Calculated properties

| compound | symmetry | case | theory | remark | result |
|---|---|---|---|---|---|
| a-In–Ga–Zn–O with cation ratio In:Ga:Zn = 1:3:6 | - | 15 non-hydroxyl O atoms (those within 4 Å of the defect) at an O vacancy holding two H (charge +2; as one H on metal and a hydroxyl; the missing O was bonded to 3 In and 1 Zn; nearest metals In at 2.2 Å, In at 2.4 Å, Zn at 2.5 Å, In at 3.1 Å and In at 3.2 Å) | r²SCAN | not checked against measurements; a learned potential made the glass; without the cell's charged background, about 0.2 eV higher per unit of positive charge | mean initial-state O 1s binding-energy shift (relative to the same atoms without the defect) 0.19 eV |
| a-In–Ga–Zn–O with cation ratio In:Ga:Zn = 2:1:2 | - | O atom (bonded to 3 In and 1 Zn; 3.95 Å from the defect) at interstitial H (charge -1; as H on metal; nearest metals Zn at 1.6 Å, In at 1.9 Å, Ga at 3.4 Å, Zn at 3.5 Å and Zn at 3.5 Å) | r²SCAN | such values missed their lab check; a learned potential made the glass; usually not the lowest form at this charge | quadrupole coupling C_Q of ¹⁷O -2.50 MHz; field-gradient asymmetry η 0.68 |
| otherwise H-covered Ge(001)-2×1 | - | reaction GeH3Cl(g) → GeH3* + Cl* (dissociative adsorption) at the two atoms of one dimer (bare Ge and bare Ge), 2.56 nm² cell | HSE06-D3(BJ)//r2SCAN+rVV10 | r2SCAN+rVV10 missed its lab check on barriers | activation barrier (from the adsorbed state) 0.49 eV; transition-state energy (relative to the separated reactants) -0.27 eV; reverse barrier 1.88 eV; overall barrier (largest rise from any state to a later one) 0.49 eV |
| amorphous-phase In2O3 | - | O atom (bonded to 3 In; 2.75 Å from the defect) at an O vacancy holding two H (charge +2; as one H on metal and a hydroxyl; the missing O was bonded to 4 In; nearest metals In at 2.1 Å, In at 2.1 Å, In at 2.4 Å, In at 2.6 Å and In at 3.5 Å) | LAK on r2SCAN geometries | such values missed their lab check; a learned potential made the glass | quadrupole coupling C_Q of ¹⁷O 4.45 MHz |
| amorphous In-Zn oxide (In:Zn = 1:3) | - | Zn atom (bonded to 4 O at 1.91 to 2.06 Å), defect-free, quenched sample 5 | HSE06 on r2SCAN geometries | such values missed their lab check; a learned potential made the glass | quadrupole coupling C_Q of ⁶⁷Zn 29.5 MHz |
| a-In–Ga–Zn–O with cation ratio In:Ga:Zn = 2:1:1 | - | O atom (bonded to 3 In and 1 Ga; 2.61 Å from the defect) at an O vacancy holding one H (charge +1; as H on metal; the missing O was bonded to 1 In, 2 Ga and 1 Zn; nearest metals Ga at 1.8 Å, Zn at 1.8 Å, In at 2.2 Å, Ga at 2.9 Å and In at 3.7 Å) | r²SCAN | not checked against measurements; a learned potential made the glass; without the cell's charged background, about 0.2 eV higher per unit of positive charge; with the core hole its sign may differ | initial-state O 1s binding-energy shift (relative to its element's mean in the defect-free film) 1.00 eV; initial-state O 1s binding-energy shift (relative to the same atom without the defect) -0.09 eV |
| interstitial C at an asymmetric Σ75 (3 -4 0)/(2 -11 10) GB in fcc Ir, 52.2° | - | site at rank 113 of 160 in descending stability according to a machine-learned interatomic potential, solute atoms per area 0.9 nm⁻² | PBEsol + Landauer transport | the same calculation in r2SCAN missed its lab check on pure metals' clean boundaries | specific resistance added to the clean boundary's 0.055 fΩ m²; specific resistance 0.628 fΩ m²; mean electron reflection probability (incident from the (3 -4 0) grain) 56.5 %; mean electron reflection probability (incident from the (2 -11 10) grain) 55.9 %; Landauer conductance per area 0.8954 ×10¹⁵ S/m² |
| Pt | Fm-3m | P migration by the interstitial mechanism, under 1 bar each of PH3 and H2, as if the solution stayed dilute and no compound formed | RPBE + harmonic transition-state theory on rescaled r2SCAN geometries and vibrations | not checked against measurements; run without spin, though r2SCAN would give the crystal moments; the small cell strains the saddle, raising its energy; beyond the dilute limit, so only a formal value | log10 of the permeability in atoms/(m s) (800 °C) 15.9 |